Relaxed structures from a DFT study of these cases, among others:
- the reaction N(surface) + 3 HCl(g) → 3 Cl(surface) + NH3(g) on initially bare TiN(111), ending in Ti, after replacing 1.1 N per nm² by 3 Cl each
- the reaction N(surface) + 3/2 Cl2(g) → 3 Cl(surface) + 1/2 N2(g) on initially bare TiN(111), ending in Ti, after replacing 1.1 N per nm² by 3 Cl each
- the removal of one surface atom as Ti(g) on initially bare TiN(111), ending in Ti, after replacing 1.1 N per nm² by 3 Cl each
- the removal of one surface atom as Ti(g) on bare TiN(111), ending in Ti
- the reaction N(surface) + 3 HCl(g) → 3 Cl(surface) + NH3(g) on initially bare TiN(111), ending in Ti, after replacing 3.2 N per nm² by 3 Cl each
- the reaction N(surface) + 3/2 Cl2(g) → 3 Cl(surface) + 1/2 N2(g) on initially bare TiN(111), ending in Ti, after replacing 3.2 N per nm² by 3 Cl each
- the removal of one surface atom as Ti(g) on initially bare TiN(111), ending in Ti, after replacing 3.2 N per nm² by 3 Cl each
- the removal of one surface atom as TiCl4(g) on initially bare TiN(111), ending in Ti, after replacing 3.2 N per nm² by 3 Cl each

They can include metastable forms and reference structures, such as a clean host or a free molecule. Learned potentials proposed many of the starting structures, and made any amorphous part.

The starting surface (N36O12Ti48, net moment 9.3 μB), relaxed in r2SCAN+rVV10 with the first 48 atoms held:
96
Lattice="10.3475 0 0 -5.1737 8.9612 0 0 0 28" pbc="T T F"
O 1.725 0 2
O 6.898 0 2
O -0.862 1.494 2
O 4.311 1.494 2
O 1.725 2.987 2
O 6.898 2.987 2
O -0.862 4.481 2
O 4.311 4.481 2
O -3.449 5.974 2
O 1.725 5.974 2
O -0.862 7.468 2
O 4.312 7.468 2
Ti 3.449 0 2.95
Ti 8.623 0 2.95
Ti 0.862 1.494 2.95
Ti 6.036 1.494 2.95
Ti -1.725 2.987 2.95
Ti 3.449 2.987 2.95
Ti 0.862 4.481 2.95
Ti 6.036 4.481 2.95
Ti -1.725 5.974 2.95
Ti 3.449 5.974 2.95
Ti -4.311 7.468 2.95
Ti 0.862 7.468 2.95
N 0 0 4.17
N 5.174 0 4.17
N 2.587 1.494 4.17
N 7.761 1.494 4.17
N 0 2.987 4.17
N 5.174 2.987 4.17
N -2.587 4.481 4.17
N 2.587 4.481 4.17
N 0 5.974 4.17
N 5.174 5.974 4.17
N -2.587 7.468 4.17
N 2.587 7.468 4.17
Ti 1.725 0 5.389
Ti 6.898 0 5.389
Ti -0.862 1.494 5.389
Ti 4.311 1.494 5.389
Ti 1.725 2.987 5.389
Ti 6.898 2.987 5.389
Ti -0.862 4.481 5.389
Ti 4.311 4.481 5.389
Ti -3.449 5.974 5.389
Ti 1.725 5.974 5.389
Ti -0.862 7.468 5.389
Ti 4.312 7.468 5.389
N 3.449 0 6.626
N 8.623 0 6.626
N 0.863 1.494 6.627
N 6.036 1.493 6.628
N -1.725 2.987 6.626
N 3.448 2.988 6.627
N 0.862 4.48 6.628
N 6.036 4.48 6.628
N -1.725 5.974 6.626
N 3.449 5.974 6.626
N -4.311 7.468 6.628
N 0.863 7.468 6.628
Ti -0.001 0 7.867
Ti 2.587 1.492 7.865
Ti 7.762 1.492 7.865
Ti -0.001 2.986 7.865
Ti 5.172 2.986 7.866
Ti -2.587 4.479 7.865
Ti 2.587 4.48 7.864
Ti -0.001 5.973 7.866
Ti 5.173 5.974 7.865
Ti -2.586 7.467 7.865
Ti 2.587 7.467 7.864
Ti -0.001 8.96 7.865
N 6.898 -0.001 9.082
N -0.862 1.493 9.085
N 4.312 1.494 9.085
N 1.725 2.987 9.081
N 6.898 2.987 9.082
N -0.863 4.479 9.083
N 4.311 4.48 9.082
N -3.449 5.974 9.082
N 1.724 5.974 9.082
N -0.863 7.468 9.084
N 4.312 7.468 9.083
N -3.449 8.96 9.083
Ti 3.449 0.002 10.208
Ti 8.623 0 10.209
Ti 0.864 1.494 10.208
Ti 6.038 1.494 10.208
Ti -1.725 2.986 10.209
Ti 3.449 2.988 10.209
Ti 0.862 4.481 10.207
Ti 6.036 4.481 10.207
Ti -1.724 5.974 10.207
Ti 3.45 5.973 10.207
Ti -4.311 7.467 10.208
Ti 0.861 7.468 10.208

The surface at one coverage (Cl3N35O12Ti48, net moment 6.8 μB), relaxed in r2SCAN+rVV10 with the first 48 atoms held:
98
Lattice="10.3475 0 0 -5.1737 8.9612 0 0 0 28" pbc="T T F"
O 1.725 0 2
O 6.898 0 2
O -0.862 1.494 2
O 4.311 1.494 2
O 1.725 2.987 2
O 6.898 2.987 2
O -0.862 4.481 2
O 4.311 4.481 2
O -3.449 5.974 2
O 1.725 5.974 2
O -0.862 7.468 2
O 4.312 7.468 2
Ti 3.449 0 2.95
Ti 8.623 0 2.95
Ti 0.862 1.494 2.95
Ti 6.036 1.494 2.95
Ti -1.725 2.987 2.95
Ti 3.449 2.987 2.95
Ti 0.862 4.481 2.95
Ti 6.036 4.481 2.95
Ti -1.725 5.974 2.95
Ti 3.449 5.974 2.95
Ti -4.311 7.468 2.95
Ti 0.862 7.468 2.95
N 0 0 4.17
N 5.174 0 4.17
N 2.587 1.494 4.17
N 7.761 1.494 4.17
N 0 2.987 4.17
N 5.174 2.987 4.17
N -2.587 4.481 4.17
N 2.587 4.481 4.17
N 0 5.974 4.17
N 5.174 5.974 4.17
N -2.587 7.468 4.17
N 2.587 7.468 4.17
Ti 1.725 0 5.389
Ti 6.898 0 5.389
Ti -0.862 1.494 5.389
Ti 4.311 1.494 5.389
Ti 1.725 2.987 5.389
Ti 6.898 2.987 5.389
Ti -0.862 4.481 5.389
Ti 4.311 4.481 5.389
Ti -3.449 5.974 5.389
Ti 1.725 5.974 5.389
Ti -0.862 7.468 5.389
Ti 4.312 7.468 5.389
N 3.441 0.001 6.628
N 8.62 0 6.619
N 0.868 1.493 6.624
N 6.037 1.492 6.622
N -1.719 2.995 6.617
N 3.447 2.985 6.626
N 0.863 4.479 6.622
N 6.035 4.479 6.619
N -1.725 5.977 6.624
N 3.448 5.97 6.62
N -4.311 7.466 6.621
N 0.862 7.473 6.631
Ti 5.117 0.003 7.792
Ti 7.789 1.54 7.778
Ti 2.612 7.421 7.79
Ti 10.337 0.004 7.866
Ti 2.585 1.499 7.875
Ti 0.011 2.98 7.868
Ti 5.176 2.971 7.868
Ti 2.583 4.474 7.872
Ti 7.756 4.485 7.865
Ti 0.01 5.989 7.863
Ti 5.175 5.971 7.859
Ti -2.592 7.466 7.87
N 4.32 1.487 9.092
N 9.469 1.493 9.062
N 1.728 2.983 9.107
N 6.9 2.987 9.058
N -0.858 4.48 9.063
N 4.321 4.495 9.069
N 1.713 5.985 9.074
N 6.892 5.973 9.074
N -0.855 7.452 9.067
N 4.302 7.466 9.059
N -3.447 8.951 9.088
Ti 8.702 0.009 10.215
Ti 0.848 1.459 10.204
Ti 6.042 1.56 10.204
Ti -1.718 2.999 10.166
Ti 3.477 2.999 10.203
Ti 0.851 4.498 10.191
Ti 6.036 4.475 10.204
Ti -1.733 5.957 10.223
Ti 3.432 5.973 10.168
Ti 5.99 7.456 10.191
Ti -1.72 8.95 10.198
Ti 0.802 7.402 10.284
Cl 6.985 0.08 11.931
Cl 2.559 1.563 11.995
Cl -1.006 7.385 12.058

The surface at one coverage (Cl9N33O12Ti48, net moment 0.7 μB), relaxed in r2SCAN+rVV10 with the first 48 atoms held:
102
Lattice="10.3475 0 0 -5.1737 8.9612 0 0 0 28" pbc="T T F"
O 1.725 0 2
O 6.898 0 2
O -0.862 1.494 2
O 4.311 1.494 2
O 1.725 2.987 2
O 6.898 2.987 2
O -0.862 4.481 2
O 4.311 4.481 2
O -3.449 5.974 2
O 1.725 5.974 2
O -0.862 7.468 2
O 4.312 7.468 2
Ti 3.449 0 2.95
Ti 8.623 0 2.95
Ti 0.862 1.494 2.95
Ti 6.036 1.494 2.95
Ti -1.725 2.987 2.95
Ti 3.449 2.987 2.95
Ti 0.862 4.481 2.95
Ti 6.036 4.481 2.95
Ti -1.725 5.974 2.95
Ti 3.449 5.974 2.95
Ti -4.311 7.468 2.95
Ti 0.862 7.468 2.95
N 0 0 4.17
N 5.174 0 4.17
N 2.587 1.494 4.17
N 7.761 1.494 4.17
N 0 2.987 4.17
N 5.174 2.987 4.17
N -2.587 4.481 4.17
N 2.587 4.481 4.17
N 0 5.974 4.17
N 5.174 5.974 4.17
N -2.587 7.468 4.17
N 2.587 7.468 4.17
Ti 1.725 0 5.389
Ti 6.898 0 5.389
Ti -0.862 1.494 5.389
Ti 4.311 1.494 5.389
Ti 1.725 2.987 5.389
Ti 6.898 2.987 5.389
Ti -0.862 4.481 5.389
Ti 4.311 4.481 5.389
Ti -3.449 5.974 5.389
Ti 1.725 5.974 5.389
Ti -0.862 7.468 5.389
Ti 4.312 7.468 5.389
N 3.454 -0.001 6.618
N 8.613 0.002 6.624
N 0.856 1.483 6.619
N 6.024 1.492 6.618
N -1.72 2.986 6.626
N 3.449 2.993 6.62
N 0.851 4.474 6.613
N 6.023 4.489 6.613
N -1.712 5.969 6.621
N 3.448 5.965 6.629
N -4.301 7.46 6.616
N 0.87 7.48 6.617
Ti 7.704 1.508 7.802
Ti 0.028 2.97 7.764
Ti 5.192 2.957 7.78
Ti 2.507 4.486 7.796
Ti 7.691 4.472 7.785
Ti 0.036 6.026 7.774
Ti 5.181 6.027 7.798
Ti 5.189 8.904 7.777
Ti 5.181 0.006 7.877
Ti 2.567 1.51 7.853
Ti -2.571 7.443 7.868
Ti 2.618 7.451 7.878
N 4.303 1.495 9.037
N 1.713 2.952 9.044
N 6.885 2.993 9.025
N -0.864 7.468 9.044
N -3.44 8.957 9.036
N 6.88 0.03 9.079
N -3.402 5.97 9.059
N 1.718 5.968 9.086
N 4.32 7.487 9.087
Ti 0.915 4.437 10.136
Ti -4.286 7.429 10.139
Ti 0.862 7.488 10.146
Ti 8.586 0.009 10.153
Ti 0.896 1.431 10.208
Ti 5.99 1.582 10.21
Ti 3.382 2.917 10.198
Ti 6.126 4.509 10.186
Ti -1.662 6.001 10.234
Ti 8.556 3 10.264
Ti 3.451 5.992 10.293
Ti -1.726 8.955 10.302
Cl 9.474 1.423 11.884
Cl -0.727 4.478 11.888
Cl 4.274 1.569 12.014
Cl 6.85 3.061 12.017
Cl 2.525 4.367 11.968
Cl 5.327 5.964 11.971
Cl -0.763 7.443 12
Cl 2.518 7.615 11.961
Cl -3.515 8.867 11.992

The surface at one coverage (Cl18N30O12Ti48, net moment 0.7 μB), relaxed in r2SCAN+rVV10 with the first 48 atoms held:
108
Lattice="10.3475 0 0 -5.1737 8.9612 0 0 0 28" pbc="T T F"
O 1.725 0 2
O 6.898 0 2
O -0.862 1.494 2
O 4.311 1.494 2
O 1.725 2.987 2
O 6.898 2.987 2
O -0.862 4.481 2
O 4.311 4.481 2
O -3.449 5.974 2
O 1.725 5.974 2
O -0.862 7.468 2
O 4.312 7.468 2
Ti 3.449 0 2.95
Ti 8.623 0 2.95
Ti 0.862 1.494 2.95
Ti 6.036 1.494 2.95
Ti -1.725 2.987 2.95
Ti 3.449 2.987 2.95
Ti 0.862 4.481 2.95
Ti 6.036 4.481 2.95
Ti -1.725 5.974 2.95
Ti 3.449 5.974 2.95
Ti -4.311 7.468 2.95
Ti 0.862 7.468 2.95
N 0 0 4.17
N 5.174 0 4.17
N 2.587 1.494 4.17
N 7.761 1.494 4.17
N 0 2.987 4.17
N 5.174 2.987 4.17
N -2.587 4.481 4.17
N 2.587 4.481 4.17
N 0 5.974 4.17
N 5.174 5.974 4.17
N -2.587 7.468 4.17
N 2.587 7.468 4.17
Ti 1.725 0 5.389
Ti 6.898 0 5.389
Ti -0.862 1.494 5.389
Ti 4.311 1.494 5.389
Ti 1.725 2.987 5.389
Ti 6.898 2.987 5.389
Ti -0.862 4.481 5.389
Ti 4.311 4.481 5.389
Ti -3.449 5.974 5.389
Ti 1.725 5.974 5.389
Ti -0.862 7.468 5.389
Ti 4.312 7.468 5.389
N 0.855 1.509 6.556
N -1.729 3.018 6.609
N 3.434 2.998 6.628
N 0.861 4.464 6.603
N -1.732 5.99 6.556
N -4.316 7.499 6.609
N 0.847 7.479 6.628
N -1.725 8.945 6.603
N 6.078 1.477 6.678
N 6.044 4.467 6.665
N 3.491 5.958 6.678
N 3.457 8.948 6.665
Ti 2.551 1.469 7.64
Ti -0.036 5.95 7.64
Ti 5.149 2.94 7.678
Ti -0.015 2.951 7.723
Ti 2.512 4.471 7.71
Ti -2.602 7.432 7.723
Ti 2.562 7.42 7.678
Ti -0.074 8.952 7.71
Ti 0.041 0.127 7.789
Ti 7.943 1.53 7.792
Ti -2.546 4.607 7.789
Ti 5.356 6.01 7.792
N -0.694 1.642 9.158
N -3.281 6.122 9.158
Cl 6.905 0.008 9.527
Cl 4.089 1.383 9.501
Cl 4.318 4.488 9.527
Cl 1.502 5.864 9.501
Cl 6.871 2.98 9.573
Cl 4.284 7.461 9.573
Ti 1.229 1.899 10.015
Ti -1.358 6.379 10.015
Ti -1.2 3.309 10.429
Ti -3.787 7.79 10.429
Ti 9.228 0.648 10.879
Ti 6.641 5.128 10.879
N 0.829 0.543 11.437
N -1.758 5.024 11.437
Cl 2.439 3.183 11.624
Cl -0.148 7.664 11.624
N 8.681 2.15 12.039
N 6.094 6.631 12.039
Ti 0.415 2.341 12.515
Ti -2.172 6.822 12.515
Cl 5.968 3.475 12.574
Cl 3.381 7.955 12.575
Ti -1.868 3.853 13.086
Ti -4.454 8.334 13.086
Ti 8.178 1.122 13.666
Ti 5.591 5.603 13.666
Cl 0.326 4.382 13.793
Cl -2.261 8.862 13.793
Cl 6.135 0.366 14.192
Cl 3.548 4.847 14.192
Cl 0.08 1.222 14.602
Cl -2.507 5.702 14.602
Cl 7.886 2.796 15.262
Cl 5.299 7.276 15.262
